Simulation summary

silicon carbide in P63mc, As substituting for Si at the (0001) triple Shockley-type stacking fault, (5,3) in Zhdanov notation,, 4H structure, Zhdanov symbol written toward the silicon face, +1 charge state, energy zero at its cubic site in the bulk on the lower-energy side of the polar stacking fault by r²SCAN (VASP) (remark: not checked against measurements; uncertain by about 0.01 eV from the potential step across the fault) → site energy (0.9 Å from the fault's middle towards the anion face, in cubic stacking) 0.153 eV, site energy (1.6 Å from the fault's middle towards the cation face, in hexagonal stacking) 0.193 eV, site energy (3.5 Å from the fault's middle towards the anion face, in cubic stacking) 0.085 eV, site energy (4.1 Å from the fault's middle towards the cation face, in cubic stacking) 0.187 eV, site energy (14.2 Å from the fault's middle towards the cation face, in hexagonal stacking) 0.251 eV